Mn3NiSi (space group P213), (221) surface; DFT-r2SCAN; surface energy per unit area 1.82 J m⁻²
Y2FeRu (space group I4/mmm); DFT-r2SCAN; shear modulus 44 GPa; elastic modulus (E) 113 GPa
CsEu2F7 (space group Cmmm), U: 5, valence: 3; r2SCAN+U, with Eu³⁺ and U = 5 eV; r2SCAN+U band gap including 4f electrons 3.88 eV
B24C3O2 (space group Cm); r2SCAN+rVV10; B_0 242 GPa